Calculated properties

HSE06+D3(BJ)//r2SCAN+rVV10 run on Cu_2/α-cristobalite SiO2(101), Cl coverage 4.9 per nm², unreacted with the surface (remark: the same calculation in r2SCAN+rVV10 missed its lab check) finished: energy of the heaped or upright form less the flat-lying form = 0.24 eV
B3LYP-D4/C-PCM run on the second intermediate in the aqueous cleavage of the Ge-Ge bond of Ge(GeH3)(OH)2-GeH3 (a cluster model of germanium) by OH⁻, 3 further explicit waters, etchant at 1 mol/L, associative path; at this point: with the bond broken and a new group on the center finished: Ge-Ge distance (bond to the leaving group) = 4.211 Å